DFT results

With r²SCAN, we obtain for Zr8Co3Au [C222] a density of states at the Fermi energy of 1.13 per eV per atom.